DFT results

Be₂BO₃H in R3̄c, #167, +3% biaxial strain in the (0001) plane, other dimensions held; PBEsol; electron effective mass: 2.06 m_0